With DFT (PBEsol), we obtain for tetragonal Ni-Pd-Sn compound Ni2PdSn (P4/mmm, #123) an isotropic aggregate V_S of 2.740 km s⁻¹ and an elastic-constant Debye temperature T_D of 382.6 K.
Calculations on orthorhombic La-Cd-Sn compound La3Cd2Sn2 (Immm, #71) with DFT (PBEsol) yield an isotropic aggregate V_S of 1.905 km s⁻¹ and an elastic-constant Debye temperature T_D of 204.8 K.
Calculations on CsTlLi2Sn2S4 (Cm) with DFT (PBEsol) yield an isotropic aggregate V_S of 1.199 km s⁻¹ and an elastic-constant Debye temperature T_D of 135.0 K.
Calculations on tetragonal ZrSnO4 (zirconium tin oxide) (I41md, #109) with DFT (r2SCAN) yield an isotropic aggregate V_S of 3.989 km s⁻¹ and an elastic-constant Debye temperature T_D of 570.7 K.
With DFT (r2SCAN), we obtain for hexagonal close-packed Ir an isotropic aggregate V_S of 2.629 km s⁻¹ and an elastic-constant Debye temperature T_D of 360.6 K. Measurements on Ir (fcc, Fm-3m) find a transverse speed of sound of 3050 m/s and a Debye temperature of 425 K (0 K).
Calculations on cubic MnCd3Te4 (manganese cadmium telluride) (P-43m, #215) with PET-OMat-S (machine-learned potential) (remark: not the ground state) yield an isotropic aggregate V_S of 1.485 km s⁻¹ and an elastic-constant Debye temperature T_D of 152.1 K.
Calculations on orthorhombic Ca-Ni-Pt-Al compound CaNiPt2Al2 (Cmmm, #65) with MACE-MPA-0 (machine-learned potential) yield an isotropic aggregate V_S of 2.631 km s⁻¹ and an elastic-constant Debye temperature T_D of 338.9 K.
With DFT (PBEsol), we obtain for Cd2Hg2Se2STe (Pm) an isotropic aggregate V_S of 1.434 km s⁻¹ and an elastic-constant Debye temperature T_D of 156.8 K.
Calculations on monoclinic CrGaNbVO8 (Cm, #8) with SevenNet-0 (machine-learned potential) yield an isotropic aggregate V_S of 2.997 km s⁻¹ and an elastic-constant Debye temperature T_D of 426.6 K.
With PET-OMAD-S (machine-learned potential), we obtain for cubic ordered Na2Se0.75S0.25 (Pm-3m, #221) an isotropic aggregate V_S of 2.438 km s⁻¹ and an elastic-constant Debye temperature T_D of 275.2 K.
With DFT (PBEsol), we obtain for tetragonal Pd-Ni compound PdNi8 (I4/mmm, #139) an isotropic aggregate V_S of 3.210 km s⁻¹ and an elastic-constant Debye temperature T_D of 481.7 K.
Calculations on triclinic ordered CdS0.25Te0.625Se0.125 (P1, #1) with SevenNet-l3i5 (machine-learned potential) yield an isotropic aggregate V_S of 1.536 km s⁻¹ and an elastic-constant Debye temperature T_D of 160.7 K.
Calculations on orthorhombic Hf3Pd3Cu2AuIn3 (Imm2, #44) with PET-OMAD-S (machine-learned potential) yield an isotropic aggregate V_S of 1.715 km s⁻¹ and an elastic-constant Debye temperature T_D of 224.0 K.
With PET-OMAD-S (machine-learned potential), we obtain for monoclinic La4S2TeSeH4 (C2/m, #12) an isotropic aggregate V_S of 2.407 km s⁻¹ and an elastic-constant Debye temperature T_D of 299.3 K.
Calculations on monoclinic NaTlCaS2 (sodium thallium calcium sulfide) (C2/m, #12) with DFT (PBEsol) yield an isotropic aggregate V_S of 1.386 km s⁻¹ and an elastic-constant Debye temperature T_D of 159.7 K.
Calculations on triclinic CsMgBeCl5 (cesium magnesium beryllium chloride) (P1, #1) with hybrid DFT (HSE06) yield an isotropic aggregate V_S of 1.397 km s⁻¹ and an elastic-constant Debye temperature T_D of 147.2 K.
Calculations on orthorhombic ordered Sc0.5In0.25Al0.25N (Cmmm, #65) with DFT (PBEsol) yield an isotropic aggregate V_S of 5.120 km s⁻¹ and an elastic-constant Debye temperature T_D of 762.2 K.
With MACE-MPA-0 (machine-learned potential), we obtain for Hg4Zn4Se3S5 (P1) an isotropic aggregate V_S of 1.771 km s⁻¹ and an elastic-constant Debye temperature T_D of 203.4 K.
Calculations on orthorhombic ordered K0.75Rb0.25ClF (Amm2, #38) with HSE03 yield an isotropic aggregate V_S of 1.639 km s⁻¹ and an elastic-constant Debye temperature T_D of 191.2 K.
With DFT (PBEsol), we obtain for monoclinic Bi2InO4F (C2/m, #12) an isotropic aggregate V_S of 1.727 km s⁻¹ and an elastic-constant Debye temperature T_D of 241.4 K.
Calculations on tetragonal GaB4As4Sb (I-4, #82) with DFT (PBEsol) yield an isotropic aggregate V_S of 4.089 km s⁻¹ and an elastic-constant Debye temperature T_D of 533.1 K.
Calculations on monoclinic ordered Ga0.25Al0.75P0.75As0.25 (Pm, #6) with DFT (PBEsol) yield an isotropic aggregate V_S of 3.799 km s⁻¹ and an elastic-constant Debye temperature T_D of 456.2 K.
Calculations on orthorhombic ordered YHf1.5Ti0.5Ir2 (C222, #21) with PET-OMat-S (machine-learned potential) yield an isotropic aggregate V_S of 1.612 km s⁻¹ and an elastic-constant Debye temperature T_D of 196.0 K.
Calculations on trigonal Ce2O2Te (P-3m1, #164) with DFT (PBEsol) yield an isotropic aggregate V_S of 2.720 km s⁻¹ and an elastic-constant Debye temperature T_D of 330.3 K.